silanol-terminated SiO2(101) in the α-cristobalite structure, αOH = 4.9 OH/nm² (single silanols only), reaction O-SiH2Me* + O3 → O-SiH2(OOOMe)* (oxidant's insertion; following O-H* + SiH3Me → O-SiH2Me* + H2; the grafted Si is bonded to one O of the surface), 1.63 nm² slab cell / RPBE//r2SCAN+rVV10 (remark: not checked against measurements; a lower path may exist; one determinant describes ozone poorly) / ΔE‡ (from the adsorbed state) 0.78 eV / relative energy of the transition state (zero = separated reactants) 0.92 eV / backward reaction barrier 3.02 eV / ΔE‡_overall, largest rise from any state to a subsequent one 0.92 eV